First-principles data

Calculations on PdNi2Ge2Si in P4mm with DFT (r2SCAN) yield a D(E) averaged from about 0.4 eV below to about 0.4 eV above EF of 0.425 states/eV per atom, a VRH shear modulus G of 49.15 GPa, a VRH Young's modulus of 132.4 GPa, an elastic stiffness constant C11 of 189.9 GPa, an elastic stiffness constant C12 of 99.19 GPa and an elastic stiffness constant C13 of 120.8 GPa.

With r²SCAN+SOC, we obtain for a neutral gallium-site vacancy (V_Ga) (8-fold site) in Sr2MgPt4Ga3 in P-4m2 (40 atoms per supercell) a D(E) averaged from about 0.4 eV below to about 0.4 eV above EF of 0.396 states/eV per atom.

Calculations on LuNiIn in P-62m with WC yield a D(E) averaged from about 0.4 eV below to about 0.4 eV above EF of 0.662 states/eV per atom.

Calculations on a lanthanum dopant on a barium site (La_Ba) in Ba2ZrFeO6 in Fm-3m (1/6 substitution) with DFT (PBEsol) yield a D(E) averaged from about 0.4 eV below to about 0.4 eV above EF of 0.334 states/eV per atom, a spin polarization around the Fermi energy of -97.61 %, a total magnetization of the cell of 5 μ_B and a max. atomic spin moment ms of 1.418 μ_B.

With DFT (LDA), we obtain for a 2D sheet of ordered WSe0.5Te1.5 a D(E) averaged from about 0.4 eV below to about 0.4 eV above EF of 0.236 states/eV per atom.

With r²SCAN+D3(BJ)+SOC, we obtain for Mo substituting for Sc in AlB2-type ScB2 in P6/mmm (1 in 18) a D(E) averaged from about 0.4 eV below to about 0.4 eV above EF of 0.250 states/eV per atom.

With vdW-DF2, we obtain for a neutral copper-on-hafnium antisite (Cu_Hf) (14-fold site) in Hf4CuZn3 in P4/mmm (32 atoms per supercell) a D(E) averaged from about 0.4 eV below to about 0.4 eV above EF of 0.726 states/eV per atom.

Calculations on a neutral Al-on-Co antisite (site 1 of 2) in VCo4Al5 in P4/mmm (40-atom cell) with DFT (r2SCAN) yield a D(E) averaged from about 0.4 eV below to about 0.4 eV above EF of 0.470 states/eV per atom.

Calculations on a titanium dopant on a scandium site (Ti_Sc) in SrScSb in I4/mmm (1/10 substitution) with hybrid DFT (HSE06) yield a D(E) averaged from about 0.4 eV below to about 0.4 eV above EF of 0.498 states/eV per atom, a spin polarization around the Fermi energy of 29.08 %, a total magnetization of the cell of 9.558 μ_B and a max. atomic spin moment ms of 2.036 μ_B.

Calculations on ScHfPt4Si2 in Amm2 with DFT (PBEsol) yield a D(E) averaged from about 0.4 eV below to about 0.4 eV above EF of 0.331 states/eV per atom.

With hybrid DFT (HSE06), we obtain for a neutral ruthenium-on-copper antisite (Ru_Cu) in NbRu2Cu in P4/mmm (32 atoms per supercell) a D(E) averaged from about 0.4 eV below to about 0.4 eV above EF of 0.566 states/eV per atom.

Calculations on a neutral scandium-site vacancy (V_Sc) in Sc3TlB in Pm-3m (35 atoms per supercell) with r²SCAN+SOC yield a D(E) averaged from about 0.4 eV below to about 0.4 eV above EF of 0.822 states/eV per atom.

Calculations on RuPt2Al4 in R-3m with r²SCAN+rVV10 yield a D(E) averaged from about 0.4 eV below to about 0.4 eV above EF of 0.276 states/eV per atom.

Calculations on YScSe2 in P-3m1 with HSE03 yield a D(E) averaged from about 0.4 eV below to about 0.4 eV above EF of 0.505 states/eV per atom.

With DFT (LDA), we obtain for Cu3Au-type SnNi3 a D(E) averaged from about 0.4 eV below to about 0.4 eV above EF of 0.865 states/eV per atom.

Calculations on a hafnium dopant on a barium site (Hf_Ba) in BaLaTi2O6 in P4/mmm (1/4 substitution) with DFT (PBEsol) yield a D(E) averaged from about 0.4 eV below to about 0.4 eV above EF of 0.378 states/eV per atom.